Calculated properties

SiCl(CH3)2(ads) → Si(CH3)2(ads) + Cl(ads) on the Ru(0001) surface by rev-vdW-DF2 (remark: not checked against measurements) → reaction energy for separately adsorbed reactants and products -0.70 eV
Cl adatom on Co(0001) by r²SCAN+rVV10//rev-vdW-DF2 (remark: the same calculation in rev-vdW-DF2 missed its lab check) → binding energy to the surface (negative if bound) -4.02 eV, formation energy referenced to gas-phase HCl and H2 -1.75 eV
H interstitial in low-density amorphous InGaZnO4 (4.75 g/cm³), N = 168 atoms, sample 8 by DD-PBE0 + transition-state theory with r²SCAN prefactors (remark: a learned potential made the glass; the activation energy is too high, to judge by measurements) → Arrhenius activation energy of the defect diffusivity (q = +1, 100–400 °C) 1.82 eV, lg(D_0 / cm² s⁻¹), charge state +1, Arrhenius fit over 100–400 °C -2.0
gas-phase dissociation ZnMe2(py)⁻ → ZnMe(py)⁻ (as loosely held pieces) + CH3, py: pyridine by ωB97M-V//ωB97X-D3(BJ) (remark: not checked against measurements) → energy of dissociation at 0 K 2.83 eV
clean TiN (100) facet, reaction Ru(chd)(CO)3 → C9H7O3Ru* + H* (by C-H scission, on the surface's metal atoms; Ru(chd)(CO)3 = tricarbonyl(1,3-cyclohexadiene)ruthenium) at a full inhibitor layer of acetic acid (bound by AcOH → C2H3O2* + ½ H2; 5.6 per nm²), in-plane cell area 1.78 nm², pressure of the gas 10 Pa by transition-state theory on optB88-vdW//r²SCAN+rVV10 (remark: not checked against measurements; from a constrained structure, not a true saddle; its electronic state is in doubt; the final products' energy is unknown; with estimated vibrations) → common logarithm of the net per-site reaction rate in s⁻¹ at 150 °C, competition from other reactions ignored -41.6, common logarithm of the net per-site reaction rate in s⁻¹ at 250 °C, competition from other reactions ignored -34.0, common logarithm of the net per-site reaction rate in s⁻¹ at 350 °C, competition from other reactions ignored -28.8
Nb(110) with 3.3 Cl/nm² on the terrace, etch step *NbCl + *Cl → NbCl2(g) (the Nb is an adatom, and takes Cl from the terrace), 1.23 nm² supercell by r²SCAN+rVV10 (remark: not checked against measurements; the open-shell product is less sure) → ΔE_rxn (to separated products) 5.36 eV, E_des(product) 5.08 eV, desorption energy of the gas-phase product from its most stable adsorbed configuration found 5.25 eV
In-Ga-Zn oxide (amorphous, 5:1:3 metal atomic ratio), H atom (neighbours Zn at 1.66 Å (which has 4 O), Ga at 1.70 Å (4 O); nearest O at 2.38 and 2.48 Å) at interstitial H (charge -1; as H on metal; nearest metals Zn at 1.7 Å, Ga at 1.7 Å, Zn at 2.8 Å, Zn at 2.9 Å and Ga at 3.1 Å) by HSE06 on r²SCAN geometries (remark: such values missed their lab check, which had only other elements; a learned potential made the glass; usually not the lowest form at this charge; includes a lasting rearrangement of the glass) → C_Q(²H) 0.074 MHz, EFG tensor asymmetry 0.34
gaseous PHBr⁻, singlet, anion of: bromohydridophosphorus by ωB97X-D3(BJ) → internuclear separation R(P–H) 1.425 Å, internuclear separation R(P–Br) 2.333 Å, angle Br-P-H 92 deg
amorphous In-Ga-Zn oxide (In:Ga:Zn = 3:1:2), O vacancy (charge +1; the missing O was bonded to 1 In, 1 Ga and 2 Zn; nearest metals Zn at 2.1 Å, Zn at 2.1 Å, In at 2.5 Å, Ga at 2.9 Å and Ga at 3.2 Å) by LAK on r²SCAN geometries (remark: not checked against measurements; a learned potential made the glass; it may ionize in a larger cell; this form is never the stable one in HSE06) → rms width of the whole ESR spectrum from In, Ga and H hyperfine coupling 34.1 mT, standard deviation of the full EPR spectrum due to In, Ga and H hyperfine splittings excluding the largest-contributing nucleus 29.1 mT, spin delocalization (participation ratio, fraction of the ~170-atom cell) 0.080
brookite TiO2 with 1 Ca for Ti and 1 O vacancy in 8 formula units, lowest arrangement found, stress-free, space group P1 by HSE06 on r²SCAN+rVV10 geometries (remark: not checked against measurements; the brookite cell is partly reconstructed; the brookite cell's phonons weren't tested) → calculated energy band gap 4.4 eV
P substituting for Ru at the Σ3 (111)[1-10] symmetric tilt grain boundary in CsCl-type RuAl, 6.49 solute atoms per nm² by r²SCAN + Landauer transport (remark: this method missed its lab check on pure metals' clean boundaries; the functionals differ widely on the added resistance; may not be converged) → solute-induced increase in specific grain boundary resistance 0.11 fΩ m², AR 1.61 fΩ m², ⟨R⟩, average electron reflection probability 69.1 %, conductance per area from the Landauer formula 0.4291 ×10¹⁵ S/m²
Si substituting for Al at the coincidence interface of Al3Sc(111) with Ti-terminated TiN(111), one solute atom per 0.87 nm², matched at 1:4 surface cells, rotated by 0°, TiN strained by -3.4% and -3.4% by RPBE (remark: the same calculation in r2SCAN missed its lab check; an idealized interface, with no sites tried inside the TiN; the conductor would break within itself first) → change in Griffith work of interfacial separation per solute atom (Rice-Wang, negative if embrittling), solute on the Al3Sc fracture surface -0.16 eV